Simulation summary

compound & symmetry & case & functional & remark & b(⁹¹Zr) (axial hf coupling, A∥ = a + 2b) [MHz] \\
\hline
monoclinic zirconia & P2$_1$/c, #14 & nitrogen-for-oxygen substitution adjacent to an yttrium-for-zirconium substitution, charge +1, spin 1/2, on the O site with 3 Zr at a mean 2.09 Å, about C1 symmetry, nucleus: Zr with 6 O at 2.07 to 2.28 Å and 1 N at 2.28 Å, 2.28 Å from the atom with the most spin & HSE06 & the isotropic part lacks core polarization & 0.67 \\